DFT results

With r2SCAN+rVV10, we obtain for the reaction [C2H5S2]* + MoO2Cl2 → Cl* + [C2H5S2]MoO2Cl at a full inhibitor layer of 1,2-ethanedithiol (bound by ethanedithiol + OH* → C2H5S2* + H2O; 2.7 per nm²), less one molecule per cell, on a-Al$_2$O$_3$ (7.2 OH/nm²) (supercell area of 1.11 nm²) (remark: one patch of a glass that a learned potential made; the slab has a lower form) a transition-state Mo–S distance (reacting atoms) of 2.43 angstrom, a transition-state Cl–Al distance (reacting atoms) of 2.46 angstrom, a transition-state Mo–Cl distance (reacting atoms) of 2.57 angstrom and a transition-state S–Al distance (reacting atoms) of 2.77 angstrom.

With r2SCAN+rVV10, we obtain for the reaction [C3H4F3S]* + MoO2Cl2 → Cl* + [C3H4F3S]MoO2Cl at a full inhibitor layer of CF3C2H4SH (bound by CF3C2H4SH + NH2* → C3H4SF3* + NH3; 3.4 per nm²), less one molecule per cell, on amorphous Si$_3$N$_4$ with 4.3 NH$_2$ and 4.3 NH per 100 Å² of surface (supercell area of 1.16 nm²) (remark: an unconfirmed saddle; one patch of a glass that a learned potential made; the reference layer relaxed to a lower form; the slab has a lower form) a transition-state Mo–S distance (reacting atoms) of 2.60 angstrom, a transition-state Cl–Si distance (reacting atoms) of 2.25 angstrom, a transition-state Mo–Cl distance (reacting atoms) of 2.79 angstrom and a transition-state S–Si distance (reacting atoms) of 2.82 angstrom.